{"formula": "ordered Zr₀.₅Hf₀.₅Si", "sg": "#31", "xc": "PBEsol", "electronic density of states near the Fermi level (within about 0.4 eV) [states/eV per atom]": 0.293}